Computed values

4H-silicon carbide, Cl–B complex (Cl_C–B_C), 4H polytype, charge -2, on the C site with 4 Si at 1.88 to 1.90 Å and the C site with 4 Si at 1.89 Å, atom: Cl with 4 Si at 2.17 to 2.62 Å, part of the defect by PBEsol ΔSCF on r2SCAN geometries (remark: such values missed their lab check, which had only other elements) -> Cl 2p BE shift referenced to the chlorine-on-carbon defect with charge +3 -2.89 eV